Simulation summary

Zr₂CS MAX phase (space group P6₃/mmc, No. 194), (112̄0) plane strained biaxially by -1.2% by r2SCAN → lattice constant a 3.403 Å, lattice constant c 12.06 Å, density 6.157 g/cm³, mean distance to the nearest neighbour 2.395 Å, shortest distance from C to its first shell of neighbours 2.303 Å, longest distance from C to its first shell of neighbours 2.325 Å [observed: unstrained Zr2CS (P63/mmc): density 6.2 g/cm³ (theoretical density from lattice parameters); unstrained Zr2CS (hexagonal, P63/mmc): a = 3.4, c = 12.11 Å]
CoNi₂Si₆ (space group I4/mmm, No. 139) by PBE → lattice constant a 3.819 Å, lattice constant c 16.19 Å, density 4.848 g/cm³, mean distance to the nearest neighbour 2.325 Å, shortest distance from Si to its first shell of neighbours 2.321 Å, longest distance from Si to its first shell of neighbours 2.730 Å
Ni₂GeO₄F₂ (space group Pnma, No. 62) by CHGNet 0.3.0 (machine-learned potential) → shear modulus (Hill average) 22.22 GPa, Young's modulus (Hill average) 58.19 GPa, Poisson's ratio (Hill average) 0.310, longitudinal speed of sound in a polycrystal 4.073 km/s, transverse speed of sound in a polycrystal 2.139 km/s, elastic Debye temperature 319.3 K
Al3B5N8 (space group Cm), -1% uniaxial strain along [100] by GLLB-SC → mean electron mass 0.43 electron masses
In₆AlPAs₆ (space group Cm, No. 8), (010) plane strained biaxially by -1% by r2SCAN → calculated smallest direct gap 0.552 eV
MnTe (space group P6₃/mmc, No. 194), (0001) plane strained biaxially by +2% by WC → net moment 0.00 μB per atom
Sr2TiHfO6 (space group I4/m) by PBEsol → energy of formation -3.39 eV per atom
TiZr2TaSe8 (space group C2/m), +1.5% biaxial strain in the (100) plane, other dimensions held by PBE+D3(BJ) → energy relative to the unstrained cell 3.837 meV/atom, mean in-plane stress, positive in tension 1.876 GPa